DFT results

amorphous In-Ga-Zn oxide (In:Ga:Zn = 1:2:1), O atom (bonded to 1 In, 1 Ga and 2 Zn; 3.84 Å from the defect) at interstitial H (charge +1; as a hydroxyl; nearest metals Ga at 2.5 Å, Ga at 2.5 Å, Zn at 2.9 Å, In at 3.0 Å and In at 3.9 Å); HSE06 on r²SCAN geometries (remark: such values missed their lab check; a learned potential made the glass; the sign means little, as η is near 1); C_Q(¹⁷O): -3.64 MHz
amorphous Ga-Zn-O with Ga:Zn = 1:1, O atom (neighbours Ga at 1.87 Å (which has 4 O), Ga at 1.88 Å (2 O), Zn at 1.93 Å (4 O); 2.73 Å from the defect) at an O vacancy holding one H (charge -1; as H on metal; the missing O was bonded to 2 Ga and 2 Zn; nearest metals Ga at 1.1 Å, Ga at 1.7 Å, Zn at 2.3 Å, Zn at 2.4 Å and Zn at 3.5 Å); LAK on r²SCAN geometries (remark: such values missed their lab check; a learned potential made the glass; metals trap two of the electrons); C_Q(¹⁷O): 5.44 MHz; quadrupole asymmetry parameter η: 0.60
amorphous multicomponent oxide with In, Ga and Zn cations in a mole ratio of 3:2:1, O atom (bonded to 2 Ga and 1 Zn; 3.35 Å from the defect) at interstitial H (charge -1; as a hydroxyl; nearest metals Ga at 2.6 Å, In at 2.7 Å, In at 2.8 Å, In at 3.0 Å and In at 3.4 Å); r²SCAN (remark: such values missed their lab check; a learned potential made the glass; it may ionize in a larger cell; metals trap two of the electrons, and in HSE06 such forms are almost never as stable as charge +1); C_Q(¹⁷O): 5.86 MHz; quadrupole asymmetry parameter η: 0.17
amorphous Ga-Zn-O with Ga:Zn = 5:1, O atom (bonded to 2 Ga and 1 Zn at 1.85 to 1.94 Å), defect-free, quenched sample 5; r²SCAN (remark: such values missed their lab check; a learned potential made the glass); C_Q(¹⁷O): 6.67 MHz; quadrupole asymmetry parameter η: 0.26
amorphous In-Zn oxide (In:Zn = 5:1), O atom (bonded to 4 In; 3.64 Å from the defect) at interstitial H (charge -1; as a hydroxyl; nearest metals Zn at 2.6 Å, In at 2.6 Å, In at 2.7 Å, In at 2.8 Å and In at 2.8 Å); HSE06 on r²SCAN geometries (remark: such values missed their lab check; a learned potential made the glass; it may ionize in a larger cell; metals trap two of the electrons, and in HSE06 such forms are almost never as stable as charge +1; includes a lasting rearrangement of the glass); C_Q(¹⁷O): -1.29 MHz
amorphous In-Zn-O with In:Zn = 2:1, O atom (bonded to 3 In; 2.78 Å from the defect) at an O vacancy holding one H (charge -1; as H on metal; the missing O was bonded to 2 In and 1 Zn; nearest metals In at 1.4 Å, In at 2.0 Å, Zn at 3.1 Å, Zn at 3.2 Å and In at 3.7 Å); HSE06 on r²SCAN geometries (remark: such values missed their lab check; a learned potential made the glass; metals trap two of the electrons, and in HSE06 such forms are almost never as stable as charge +1; includes a lasting rearrangement of the glass); C_Q(¹⁷O): 5.78 MHz
amorphous In-Ga-O with In:Ga = 1:5, O atom (neighbours Ga at 1.93 Å (which has 5 O), Ga at 1.95 Å (5 O), In at 2.08 Å (5 O), Ga at 2.29 Å (5 O); 2.43 Å from the defect) at interstitial H (charge -1; as H on metal; nearest metals Ga at 1.5 Å, In at 2.2 Å, Ga at 2.7 Å, Ga at 3.1 Å and Ga at 3.2 Å); LAK on r²SCAN geometries (remark: such values missed their lab check; a learned potential made the glass; usually not the lowest form at this charge); C_Q(¹⁷O): 2.74 MHz; quadrupole asymmetry parameter η: 0.78
amorphous In-Ga-O with In:Ga = 3:1, O atom (bonded to 4 In; to 3 In without the defect; 3.57 Å from the defect) at interstitial H (charge -1; as H on metal; nearest metals In at 1.8 Å, In at 2.1 Å, In at 2.3 Å, In at 2.8 Å and In at 3.5 Å); LAK on r²SCAN geometries (remark: such values missed their lab check; a learned potential made the glass; usually not the lowest form at this charge); C_Q(¹⁷O): 2.48 MHz